- Ba2MgOsO6 (space group Fm-3m): r2SCAN energy given off on taking up CO2 1.24 eV per molecule, mass that the first step takes up as CO2 15.0 %
- monoclinic F4Fe2O2Zn (space group C2/m, no. 12): r2SCAN+rVV10 density 4.80 g/cm³, energy above competing phases 66 meV/atom, cohesive energy 4.54 eV/atom
- EuAl2H8 (space group P-1): r2SCAN volume 9.6 Å³/atom
- RbVF3 (space group P63/mmc): r2SCAN+U formation energy -3.04 eV/atom
- monoclinic CaLiO4Sb (space group P2/c, no. 13): r2SCAN density 4.20 g/cm³, cohesive energy 4.70 eV/atom
- hexagonal InRhY (space group P-62m, no. 189): r2SCAN magnetic moment 0.00 μB/atom
- RhO2H (space group Pnnm), no spin: r2SCAN bulk modulus 248 GPa
- cubic CsPaSe3 (space group Pm-3m, no. 221): r2SCAN magnetic moment 0.00 μB/atom
- BC3 (space group R-3m): rev-vdW-DF2 formation energy 0.19 eV/atom
- LiAu2I3 (space group C2/m): HSE06 calculated band gap 2.90 eV
- LaB3C3 (space group Pm-3n), no spin: PBE density 5.83 g/cm³, cohesive energy 6.74 eV/atom
- tetragonal GeNa2O4Zn (space group I-4, no. 82): r2SCAN+rVV10 formation energy -1.91 eV/atom
- Ti2NiP2 (space group P63/mmc): r2SCAN magnetic moment 0.00 μB/atom
- monoclinic Nb2P5 (space group C2/m, no. 12), metal: Li, role: anode: r2SCAN mean voltage with Li down to 0.05 V 0.76 V, capacity for Li down to 0.05 V 1180 mAh/g, change of volume with Li down to 0.05 V 192 %
- orthorhombic MnO4U (space group Cmmm, no. 65): PBE+U density 7.24 g/cm³ [lab value: MnO4U (Imma): density = 7.38 g/cm³ (directly measured, about 2% below X-ray density)]
- orthorhombic AsCuMnS (space group Cmcm, no. 63), transition: Néel: r2SCAN fit to orders, mean field mean-field Néel temperature by the fit to orders 440 K